First-principles data

Q: What does r2SCAN give for Pt$_{29}$Sb$_3$ in Pm$\bar{3}$m (ISPIN = 1)?
A: The average volume per atom is 15.7 Å^3/atom.

Task: estimate the r2SCAN result for the (111) surface of Sr2CuO2Se in P4/mmm.
Answer: surface formation energy 0.87 J m⁻²

Task: estimate the HSE06 result for IrAsTe in P2$_1$3.
Answer: calculated band gap E$_g$ 1.45 eV

Q: What does DD-RSH-CAM give for InAl$_2$N$_3$ in Cmc2$_1$?
A: The calculated fundamental gap at the DD-RSH-CAM level is 4.11 eV.

Q: What does r2SCAN+U give for the (11-1) surface of Sr16Ni15PdO48 in Cm (no spin) (remark: may be polar)?
A: The surface formation energy is 1.24 J m⁻².

Task: estimate the r2SCAN result for Ag$_2$HgSiSe$_4$ in I$\bar{4}$.
Answer: mass per unit volume 6.09 g cm⁻³, signed distance to the hull of all other phases (positive above) 6 meV atom⁻¹ and cohesive energy E$_c$ 2.95 eV per atom

Q: What does r2SCAN+rVV10 give for Mg3Hg2Se5 in Cmc21?
A: The mass per unit volume is 5.32 g cm⁻³, the signed distance to the hull of all other phases (positive above) is 31 meV atom⁻¹ and the cohesive energy E$_c$ is 2.99 eV per atom.

Task: estimate the r2SCAN+D4 result for Bi2O2(TeO3) in Aem2.
Answer: modulus of elasticity in shear 30 GPa and modulus of elasticity in tension 75 GPa